Calculated properties

Compound	Symmetry	Case	Theory	Remark	Result
(101) surface of α-cristobalite SiO₂ with 4.9 Q³ silanols/nm²	-	band of the O-H stretch of OH bonded to Hf (the higher in wavenumber of 2 such; one mode per cell) at the reacting site after the step O-HfCl2(OH)* + H2O → O-HfCl(OH)2* + HCl (earlier: HfCl4 binds at O-H and loses Cl as HCl, then H2O replaces the grafted group's Cl with OH, releasing HCl), cell area 1.6 nm²	DFT (PBEsol)	not checked against measurements; the product may have lower forms	infrared intensity per cell for polarization perpendicular to the surface 100 km/mol
the aqueous cleavage of the Si-O bond of Si(CH2CH2CF3)(OH)2-OSiH3 (a cluster model of a low-k film or a silane's monolayer) by H3PO4	-	3 further explicit waters, etchant at 1 mol/L, a second alternative to the lowest path found, associative path	LC-ωPBE-D3(BJ)/SMD//B3LYP-D4	this method missed its lab check	free energy of activation ΔG_act (25 °C, max. rise from reactants or any prior minimum) 82.2 kJ mol⁻¹
Nb₃Al	Pm3̄n	freestanding [110]-oriented nanowire, 0.86 nm in diameter,, 24-atom Al₆Nb₁₈ repeat unit	PBEsol + non-self-consistent spin-orbit coupling on rescaled r2SCAN geometries	functionals differ widely on its moments; run without spin, though it may be magnetic	DOS at E_F 1.06 states/(eV atom)
Sn_Ni substitution at the Σ3 (111)[11̄0] STGB in CsCl-type NiAl	-	areal solute density 7.04 atoms/nm²	PBEsol + Landauer transport	the same calculation in r2SCAN missed its lab check on pure metals' clean boundaries; the solute changed the boundary's structure; may not be converged	increase in resistance-area product over the clean boundary 0.422 fΩ m²; RA 1.10 fΩ m²; mean reflection coefficient for electrons 54.4 %; specific Landauer conductance (per unit area) 0.4942 ×10¹⁵ S/m²
Co diffusion within the Σ5 symmetric tilt grain boundary with (310) boundary plane and [001] tilt axis in fcc Rh	-	-	r2SCAN meta-GGA	this method missed its lab check; may depend on the cell's width	Co interstitial/interstitialcy migration energy, [001] direction 1.47 eV; Co interstitial/interstitialcy migration energy, [13̄0] direction 1.06 eV
otherwise H-terminated Si(110)	-	band of the rock of SiH2 bonded to Ge and Si (mixed with the rock of SiH3 bonded to Si; one mode per cell) at the reacting site after the step Si2H6(g) → Si2H5* + H* (at two bonded surface atoms (bare Si and bare Ge)), cell area 1.3 nm²	r2SCAN+rVV10	the product may have lower forms; less sure, as it couples to atoms that were held	band composition (share of the assigned motion) 63 %
bare α-Al₂O₃(0001) treated so that O is replaced by 2 F (0.7 per nm²)	-	recoil ejection of F from the surface, T = 0 K, cell area A = 1.37 nm², E_recoil = 14.97 eV, outward and ⊥ surface, F bound to 3 substrate Al atoms, height −2.33 Å relative to the topmost atom, single trajectory	r2SCAN molecular dynamics	-	local magnetic moment in the atomic spheres of the F at 43.19 fs 0.00 μ_B; local magnetic moment in the atomic spheres of the F at 52.34 fs 0.26 μ_B
rhombohedral BaTiO₃	-	Nb replacing Ti, atoms exchanged with reservoirs of the pure elements	r2SCAN with HSE06 band edges	not checked against measurements	E_form (E_F at midgap) -0.07 eV; lowest-formation-energy charge state at midgap 1 e
in-plane Ti diffusion along the coincidence interface between Ir(111) and Si-terminated 3C-SiC(111)	-	4:3 coincidence cell, rotation angle 30°, SiC strained by 1.9% and 1.9%	DFT (PBEsol)	the same calculation in r2SCAN missed its lab check; an idealized interface	migration energy of the Ti–vacancy pair on Ir sites along [1̄01] 3.03 eV; migration energy of the Ti–vacancy pair on Ir sites along [12̄1] 3.03 eV
H_i defect in amorphous In-Ga-Sn oxide, cation ratio In:Ga:Sn = 4:1:1	-	mean of the values at the individual sites	HISS + transition-state theory with r2SCAN prefactors	a learned potential made the glass; not checked against measurements	log10 k_hop(100 °C) in s⁻¹, minimum-E_a H⁺ transfer to a neighbouring O, defect charge +1 1.8; log10 k_hop(250 °C) in s⁻¹, minimum-E_a H⁺ transfer to a neighbouring O, defect charge +1 5.1; log10 k_hop(400 °C) in s⁻¹, minimum-E_a H⁺ transfer to a neighbouring O, defect charge +1 6.9
gaseous SiI(NMe2)	-	name: (dimethylamido)iodosilicon	G0W0@ωB97X-D3(BJ)//ωB97X-D3(BJ)	-	binding energy of occupied level 1, counted from the highest, with levels of like energy grouped 8.7 eV; binding energy of occupied level 2, counted from the highest, with levels of like energy grouped 9.3 eV; binding energy of occupied level 3, counted from the highest, with levels of like energy grouped 9.7 eV; binding energy of occupied level 4, counted from the highest, with levels of like energy grouped 10.3 eV; binding energy of occupied level 5, counted from the highest, with levels of like energy grouped 12.1 eV; binding energy of occupied level 6, counted from the highest, with levels of like energy grouped 13.8 eV
Ga on Mo's site in amorphous Mo2C	-	mean over sites	r2SCAN meta-GGA	a learned potential made the glass	Bader partial charge of gallium 0.05 e; Bader atomic volume of Ga 13.3 Å^3; Ga magnetic moment 0 μ_B; shortest Ga–X distance (X = any atom) 2.31 angstrom
ZrSiO4	I41/amd	Al on Si's site next to N on O's site, charge +3, spin 1/2, about C1 symmetry, nucleus: Zr with 8 O at 2.08 to 2.65 Å, 3.44 Å from the atom with the most spin	DD-PBE0 on HSE06 geometries	the isotropic part is numerically unsure by about 3 MHz; the isotropic part lacks core polarization	isotropic component of the ⁹¹Zr hyperfine tensor -3.79 MHz
MgO	Fm-3m	N on O's site, charge +4, Cs symmetry, local vibrational mode: the 2nd highest of 4, an asymmetric O-N-O stretch	r2SCAN meta-GGA	-	proportion of the vibrational mode's kinetic energy localised on the nitrogen of the defect 0.50; fractional contribution to the mode's kinetic energy from the larger contributor of 2 oxygen atoms 1.39 Å from the defect's nitrogen 0.18; mode kinetic energy fraction on O at 1.39 Å from the defect N atom (lower value of 2 such neighbors) 0.18; displacement angle θ relative to ⟨110⟩ (defect N) 0 degrees
calcium- and silicon-codoped wurtzite GaN, with 8.33% and 8.33% of cation sites occupied, respectively	-	(0001) film, 0% epitaxial strain, one Ga₄₀Ca₄Si₄N₄₈ SQS supercell, single-domain state	r2SCAN meta-GGA	the same calculation in r2SCAN+rVV10 missed its lab check	d33,f along the film normal 2.16 pm/V
Zn substituting for Ti at the (131) twin boundary in C54 TiSi₂	-	1.37 nm⁻² solute, setting a < b < c	RPBE	not checked against measurements	E_seg at the most stable site vs. the same site type in bulk TiSi₂ (negative if bound) -0.63 eV